| formula | system | functional | remark | result |
|---|---|---|---|---|
| (101) face of α-cristobalite (SiO$_{2}$) bearing 4.9 single silanols (≡Si–OH) per square nanometre | reaction O-H* + ZnMe2 → O-ZnMe* + CH4 (first ligand exchange), lateral cell size 1.63 nm² | transition-state theory on HSE06-D3(BJ)//r2SCAN+rVV10 with a ωB97M-V cluster correction | r2SCAN+rVV10 missed its lab check on barriers | decadic logarithm of the unimolecular rate constant (s⁻¹) for reaction of the adsorbed complex at 300 °C 6.6; decadic logarithm of the unimolecular rate constant (s⁻¹) for reaction of the adsorbed complex at 400 °C 7.5 |
| amorphous Si$_{3}$N$_{4}$ functionalized with NH$_{2}$ (4.3/nm²) and NH (4.3/nm²) | etch step (*N)2SiF2 + HF(g) + NH3(g) → (*N)SiF3 + *NH + NH3(g) (HF breaking the Si-N back bond, with NH3 as the proton's relay; once the site has reacted with 1 HF), central Si with r(Si–F) = 1.59, 1.61 Å and r(Si–N) = 1.73, 1.75 Å before reaction, scissile bond 1.75 Å, A$_{cell}$ = 1.16 nm² | transition-state theory on HSE06-D3(BJ)//r2SCAN+rVV10 | r2SCAN+rVV10 missed its lab check on barriers; a lower path may exist; a proton is already shared or passed in the adsorbed state; its edge-sharing tetrahedra may be unusually reactive; one patch of a glass that a learned potential made; one site of one small amorphous model; the surface is metastable, as it has a lower form | decadic logarithm of the barrier-crossing rate constant in s⁻¹ from the adsorbed state at 250 °C -3.5; decadic logarithm of the barrier-crossing rate constant in s⁻¹ from the adsorbed state at 600 °C 2.6 |